First-principles data

Q: What does PET-OMAD-S (machine-learned potential) give for MgCaTe2 in P4/mmm?
A: The bulk modulus is 47 GPa.